Computed values

Formula & Symmetry & System & Functional & Remark & Result \\
\hline
KCN & R3m & - & HSE06 & - & computed band gap 6.8 eV \\
LuBi$_2$ReO$_8$ & Cm & - & r2SCAN & - & formation energy -1.9 eV atom⁻¹ \\
Ra$_2$ZrSe$_4$ & I4/mmm & gap: HSE06, wavelength: 589, thickness: 500 & r²SCAN+rVV10 with independent particles and HSE06's gap, at long wavelengths & - & n(0) (IPA) 2.72; zero-frequency birefringence at the independent-particle level 0.119 \\
Hf4H3 & R-3m & - & r2SCAN & - & net magnetization 0.0 μB per atom \\
CaSiN$_2$ & I$\bar{4}$2d & - & PBEsol & - & max. thickness-shear k² 21.2 %; maximum effective transverse piezoelectric coefficient e$_{31}$,f 2.89 C/m2; maximum energy harvesting figure of merit e$_{31}$,f²/ε 49.7 GPa \\
BaZr2P3 & P-3m1 & - & r2SCAN & - & net magnetization 0.0 μB per atom \\
rock-salt SnAs & Fm$\bar{3}$m & - & PBEsol & - & ω$_{log}$ 13.8 meV; intrinsic London penetration depth 27 nm; ξ$_0$ (clean limit) 1931 nm; λ⟨ω²⟩ 104 meV²; depairing critical current density in the clean limit 7 MA/cm² \\
CsNbWO$_6$ & P2$_1$2$_1$2$_1$ & - & r2SCAN & - & high-frequency relative permittivity 4.65; minimum optical vibrational frequency 19 cm-1; top of the phonon spectrum at Γ with the LO–TO correction applied 969 cm-1; negative-permittivity bandwidth in the 770–1250 cm⁻¹ range 59 cm-1 \\
SrHgTi$_2$O$_6$ & Pmc2$_1$ & - & r2SCAN & - & mass per unit volume 6.72 g/cm³; energy relative to the most stable decomposition products 48 meV atom⁻¹; cohesive energy per atom 5.62 eV atom⁻¹ \\
Li$_2$Ca(O$_2$)$_2$ & Pnnm & - & r2SCAN & - & net magnetization 0.0 μB per atom \\
AuCN & P6mm & - & HSE06 with spin-orbit coupling & - & uniaxial spin fraction at the CB edge (HSE06) 100 %; CB-edge spin splitting Δ$_c$ from HSE06 26 meV; bandgap calculated using HSE06 with SOC 1.60 eV; HSE06 spin-splitting energy ΔE at the VBM 0.000 meV; α$_R$ (CBM, HSE06) 0.89 eV Å; HSE06 overall share of conduction-band-edge spins along a single axis 50 % \\
KNaCu5P3 & R3m & - & r²SCAN+rVV10 & - & minimum plasma frequency over polarization directions 0.14 eV; total solar absorptance of a smooth, flat surface 55 %; −ε$_1$/ε$_2$ at 633 nm 0.00; reflectance (633 nm) 30 % \\
NaGeAsTe$_3$ & P3m1 & - & r2SCAN & - & high-frequency relative permittivity 25.15 \\
Li$_5$Nd$_9$Ti$_{16}$O$_{48}$ & Pm & - & r2SCAN & without LO-TO splitting & highest optical phonon frequency at Γ 847 cm-1 \\
PrCu2Si2 & I4/mmm & (112) surface & r2SCAN & - & E$_{surf}$ 1.4 J m⁻² \\
ZnHf(BO$_3$)$_2$ & P312 & no spin & r²SCAN+rVV10 & - & mass per unit volume 6.06 g/cm³; cohesive energy per atom 6.56 eV atom⁻¹ \\
CrSeBr & Pmmn & - & r2SCAN & the magnetic order is undecided & maximum magnetic moment on an individual atom 2.92 μB; magnetization 0.46 T; energy of the lowest non-ferromagnetic order relative to the ferromagnetic state 0.0 meV per magnetic atom \\
Li$_3$SbS$_4$ & Pmn2$_1$ & - & HSE06 & - & computed band gap 3.3 eV \\
Fe2P-type Pd$_2$Ge & - & - & r2SCAN & - & r2SCAN resistivity of a square wire of width 8 nm at 300 K 29.6 uOhm cm \\
LaNi$_4$Ga & P$\bar{6}$m2 & - & phonons alone in r²SCAN, at 300 K & - & electron mean free path λ at 300 K (r2SCAN) 5.8 nm \\
LiBePO$_4$ & Pnn2 & - & r²SCAN+rVV10 & - & volume 11 Å3/atom \\
RbAsF$_6$ & R$\bar{3}$ & - & the Bethe-Salpeter equation (on r²SCAN's bands, from G0W0's gap) & - & computed first bright exciton energy (based on the G0W0 gap) 8.72 eV \\
NaLiBeF$_4$ & R$\bar{3}$ & - & r2SCAN & - & volume 12 Å3/atom \\
TlBiS$_2$ & P6$_3$/mmc & - & optB86b-vdW & - & mass per unit volume 7.36 g/cm³ \\